tetragonal In6IrSr in P4/mmm, #123
functional: r2SCAN meta-GGA
Vzz(Ir): -0.35 ×10²¹ V/m²
EFG asymmetry parameter η at the Ir site: 0.00

cubic La6CBi2 in Fm-3m, #225
functional: r²SCAN+rVV10
Vzz(La): -11.3 ×10²¹ V/m²
magnitude of e²qQ/h at the La site: 56.3 MHz
highest NQR transition frequency for La: 12.1 MHz

orthorhombic HgCs3Cl5 in Pnma, #62
functional: r²SCAN+rVV10
Vzz(Hg): 14.0 ×10²¹ V/m²
EFG asymmetry parameter η at the Hg site: 0.78
magnitude of e²qQ/h at the Hg site: 131 MHz
highest NQR transition frequency for Hg: 71.8 MHz

tetragonal AuHf2ScN in P4/mmm, #123
functional: r2SCAN meta-GGA
Vzz(Hf): -34.4 ×10²¹ V/m²
EFG asymmetry parameter η at the Hf site: 0.28

orthorhombic In2PtLa in Cmcm, #63
functional: r2SCAN meta-GGA
Vzz(Pt): -7.14 ×10²¹ V/m²
EFG asymmetry parameter η at the Pt site: 0.99

Sr2NiIr3Ga4 in P-4m2
functional: r2SCAN meta-GGA
Vzz(Ni): 0.37 ×10²¹ V/m²

VFeIrPt in Pmmm
functional: r2SCAN meta-GGA
Vzz(Ir): -9.05 ×10²¹ V/m²
EFG asymmetry parameter η at the Ir site: 0.97
magnitude of e²qQ/h at the Ir site: 178 MHz
highest NQR transition frequency for Ir: 102 MHz
Vzz(Pt): 12.9 ×10²¹ V/m²
EFG asymmetry parameter η at the Pt site: 0.05

tetragonal Au2ZrMg in P4/mmm, #123
functional: r2SCAN meta-GGA
Vzz(Au): -6.31 ×10²¹ V/m²
EFG asymmetry parameter η at the Au site: 0.00
magnitude of e²qQ/h at the Au site: 83.5 MHz
highest NQR transition frequency for Au: 41.8 MHz

orthorhombic AuYS2 in Pnma, #62
functional: r2SCAN meta-GGA
Vzz(Au): -50.0 ×10²¹ V/m²
EFG asymmetry parameter η at the Au site: 0.12
magnitude of e²qQ/h at the Au site: 661 MHz
highest NQR transition frequency for Au: 331 MHz

monoclinic Pt2IrLa6Br3 in C2/m, #12
functional: r²SCAN+rVV10
Vzz(Ir): -22.3 ×10²¹ V/m²
EFG asymmetry parameter η at the Ir site: 0.62
magnitude of e²qQ/h at the Ir site: 439 MHz
highest NQR transition frequency for Ir: 233 MHz

orthorhombic InPtTe in Pca21, #29
functional: r2SCAN meta-GGA
Vzz(Pt): 11.6 ×10²¹ V/m²
EFG asymmetry parameter η at the Pt site: 0.34

Sc4AuSnN in Cmcm
functional: r2SCAN meta-GGA
Vzz(Au): 38.9 ×10²¹ V/m²
EFG asymmetry parameter η at the Au site: 0.23
magnitude of e²qQ/h at the Au site: 514 MHz
highest NQR transition frequency for Au: 259 MHz

monoclinic IrNi5Ti6 in C2/m, #12
functional: r2SCAN meta-GGA
Vzz(Ir): -12.2 ×10²¹ V/m²
EFG asymmetry parameter η at the Ir site: 0.19
magnitude of e²qQ/h at the Ir site: 241 MHz
highest NQR transition frequency for Ir: 121 MHz

orthorhombic In4AuBa in Cmcm, #63
functional: r2SCAN meta-GGA
Vzz(Au): -1.86 ×10²¹ V/m²
EFG asymmetry parameter η at the Au site: 0.84

hexagonal ZnAu2Hf in P63/mmc, #194
functional: r2SCAN meta-GGA
Vzz(Au): -1.28 ×10²¹ V/m²
EFG asymmetry parameter η at the Au site: 0.00

triclinic Pd13Ni2 in P-1, #2
functional: r2SCAN meta-GGA
Vzz(Ni): 2.09 ×10²¹ V/m²
EFG asymmetry parameter η at the Ni site: 0.66
magnitude of e²qQ/h at the Ni site: 8.17 MHz
highest NQR transition frequency for Ni: 4.38 MHz

hexagonal Zn2Ir3Ba in P6/mmm, #191
functional: r2SCAN meta-GGA
Vzz(Ir): -24.0 ×10²¹ V/m²
EFG asymmetry parameter η at the Ir site: 0.24

orthorhombic Zn5PtY6 in Cmmm, #65
functional: r2SCAN meta-GGA
Vzz(Pt): 3.81 ×10²¹ V/m²
EFG asymmetry parameter η at the Pt site: 0.09

triclinic TcHg2RbBr8 in P-1, #2
functional: r²SCAN+rVV10
Vzz(Hg): -19.3 ×10²¹ V/m²
EFG asymmetry parameter η at the Hg site: 0.82

Sr5In in C2/m
functional: r2SCAN meta-GGA
Vzz(In): 4.73 ×10²¹ V/m²
EFG asymmetry parameter η at the In site: 0.63
magnitude of e²qQ/h at the In site: 88.2 MHz
highest NQR transition frequency for In: 14.2 MHz

triclinic Hg2LiRbF8 in P-1, #2
functional: r2SCAN meta-GGA
Vzz(Hg): 16.2 ×10²¹ V/m²
EFG asymmetry parameter η at the Hg site: 0.17
magnitude of e²qQ/h at the Hg site: 151 MHz
highest NQR transition frequency for Hg: 76.0 MHz

trigonal IrAlTlO6 in P-31c, #163
functional: r2SCAN meta-GGA
Vzz(Ir): 5.39 ×10²¹ V/m²
EFG asymmetry parameter η at the Ir site: 0.16
magnitude of e²qQ/h at the Ir site: 106 MHz
highest NQR transition frequency for Ir: 53.4 MHz

rhombohedral HgAg2Rb2Cl6 in R-3m, #166
functional: r²SCAN+rVV10
Vzz(Hg): -3.61 ×10²¹ V/m²
EFG asymmetry parameter η at the Hg site: 0.00
magnitude of e²qQ/h at the Hg site: 33.8 MHz
highest NQR transition frequency for Hg: 16.9 MHz

tetragonal HgCu2SiS4 in I-42m, #121
functional: r2SCAN meta-GGA
Vzz(Hg): 16.5 ×10²¹ V/m²
EFG asymmetry parameter η at the Hg site: 0.00